Computed values

| Compound | System | Functional | Remark | Thermochemical threshold Eth(0 K) [eV] |
|---|---|---|---|---|
| e + ZnClI → Cl + ZnI+ + 2e (dissociative ionization, gas phase) | - | PBE0-D3(BJ)//ωB97X-D3(BJ) | not checked against measurements | 12.59 |
| gas-phase ion-pair formation e⁻ + CoCp(CO)(NH3) → CoCp(NH3)⁻ (as loosely held pieces) + CO⁺ + e⁻ | - | ωB97M-V//ωB97X-D3(BJ) | not checked against measurements; the double hybrid and the other functionals disagree; a ground state's spin is unsure; a structure keeps a stray imaginary mode | 15.70 |
| gas-phase dissociative ionization e⁻ + 1-C4H8 → allyl + CH3⁺ + 2 e⁻ | parent molecule: 1-butene, allyl: allyl radical | r²SCAN-D4//ωB97X-D3(BJ) | - | 12.88 |
| gas-phase reaction e + CCl2Br → CClBr + Cl⁺ + 2e | - | B2GP-PLYP-D3(BJ)//ωB97X-D3(BJ) | not checked against measurements | 15.82 |
| gas-phase dissociative ionization e⁻ + Si2H5(NiPr2) → SiH3SiHN(CH(CH3)2)2⁺ + H + 2 e⁻ | parent molecule: (diisopropylamino)disilane | B2GP-PLYP-D3(BJ)//ωB97X-D3(BJ) | not checked against measurements | 9.24 |
| gas-phase ion-pair formation e⁻ + V(O)Me3 → V(O)Me2⁻ + CH3⁺ + e⁻ | - | PBE0-D3(BJ)//ωB97X-D3(BJ) | not checked against measurements | 10.76 |
| ion-pair production in the gas phase (e + Nb(O)H3 → NbH3⁺ + O⁻ + e) | - | PBE0-D3(BJ)//ωB97X-D3(BJ) | not checked against measurements | 14.41 |
| gas-phase ion-pair formation e⁻ + InMe(NMe2)2 → In(NMe2)2⁺ + CH3⁻ + e⁻ | - | ωB97M-V//ωB97X-D3(BJ) | not checked against measurements; a ground state's spin is unsure | 9.05 |